First-principles data

crystal & case & method & remark & result \\
\hline
C ingress at the Si-terminated (111) face of CoSi$_2$ & 2.0 C/nm², most stable site at depth ≤ 2.58 Å → most stable site at 2.58–5.16 Å depth & BEEF-vdW + harmonic transition-state theory on rescaled rev-vdW-DF2 geometries and vibrations & not checked against measurements; the thin clean slab is slightly more stable with its upper planes slid; the saddle leads to a state with a displaced host atom & log₁₀(k/s⁻¹) at 200 °C -2.6; log₁₀(k/s⁻¹) at 300 °C 0.1; log₁₀(k/s⁻¹) at 400 °C 2.0 \\
Si$_{36}$O$_{75}$H$_6$ model of amorphous SiO$_2$ with a 1:6 OH-to-Si ratio & reaction Si-OH + H2O → Si-OH + H2O of one molecule with one Si-OH bond, one typical bond, r(Si–O) = 1.62 Å, CN(attacked Si) = 4 O, CN(leaving O) = 1 H + 1 Si, θ at O = 118° relative to the bond & transition-state theory on r2SCAN+rVV10 & not checked against measurements; the glass is a bond-switching model; may be several orders of magnitude too high; the highest of 2 saddles; no tunnelling or back reaction & log10 of the rate constant in s⁻¹ from the pre-reaction complex at 25 °C -10.8; log10 per-bond rate (s⁻¹, equilibrated with 1 bar of gas, 25 °C) -11.2 \\
inward migration of atomic nitrogen at the (10$\bar{1}$0) surface of ruthenium & 1.4 N/nm², most stable site at depth ≤ 2.15 Å → most stable site at 2.15–4.3 Å depth & rev-vdW-DF2 + harmonic transition-state theory & - & log₁₀(k/s⁻¹) at 200 °C -11.1; log₁₀(k/s⁻¹) at 300 °C -6.9; log₁₀(k/s⁻¹) at 400 °C -4.0 \\
inward diffusion of O at the Ni-terminated δ-Ni2Si(100) surface & axes b < a < c, the most weakly bound atom of an adsorbed layer of 5.7 O atoms/nm² (3 per cell), with the others left on the surface, from its most stable site up to 2.15 Å deep to that 2.15 to 4.3 Å deep & r2SCAN+rVV10 + harmonic transition-state theory on rescaled rev-vdW-DF2 geometries and vibrations & not checked against measurements; a whole plane shifted sideways, so it may depend on the slab's size & log₁₀(k/s⁻¹) at 200 °C -13.9; log₁₀(k/s⁻¹) at 300 °C -9.2; log₁₀(k/s⁻¹) at 400 °C -5.9 \\
amorphous phase of Si$_2$N$_2$O & reaction Si-O + H2O → Si-OH + H-O of one molecule with one Si-O bond, at a typical Si–O–Si linkage of 122°, breaking bond 1.61 Å, target Si bonded to 3 O and 1 N, leaving O to 2 Si & transition-state theory on r2SCAN+rVV10 & not checked against measurements; a learned potential made the glass; may be several orders of magnitude too high; the attacked bond doesn't fully break; no tunnelling or back reaction & log10 of the rate constant in s⁻¹ from the pre-reaction complex at 25 °C -29.1; log10 per-bond rate (s⁻¹, equilibrated with 1 bar of gas, 25 °C) -34.9 \\
the gas-phase reaction CH3CH(CH3)NCHCH3 → CH3CHCH2 + CH3CHNH & - & transition-state theory on CCSD(T)//PBE0-D3(BJ) with Lindemann falloff & the same calculation in ωB97M-V missed its lab check on main-group rates & base-10 logarithm of the reaction rate constant in s⁻¹ at 300 °C in N$_2$ at 100 Pa -12.1 \\
amorphous silicon oxycarbide with 9% C and no H (modelled as Si42C10O64) & reaction Si-O + H2O → Si-OH + H-O of one molecule with one Si-O bond, at one 1.61 Å bond picked as typical, with the attacked Si bonded to 4 O, and the leaving O to 2 Si at an angle of 129° to the bond & transition-state theory on r2SCAN+rVV10 & not checked against measurements; the glass is a bond-switching model; may be several orders of magnitude too high; the attacked bond doesn't fully break; no tunnelling or back reaction & log10 of the rate constant in s⁻¹ from the pre-reaction complex at 25 °C -17.0; log10 per-bond rate (s⁻¹, equilibrated with 1 bar of gas, 25 °C) -17.1 \\
outward F diffusion step at the Al$_3$Sc(111) surface terminated by Al and Sc & 1.1 × 10¹⁴ F atoms/cm², migration from the most favorable site 2.15–4.3 Å deep to the most favorable one no deeper than 2.15 Å & BEEF-vdW + harmonic transition-state theory on rescaled rev-vdW-DF2 geometries and vibrations & not checked against measurements & log₁₀(k/s⁻¹) at 200 °C 11.3; log₁₀(k/s⁻¹) at 300 °C 11.5; log₁₀(k/s⁻¹) at 400 °C 11.7 \\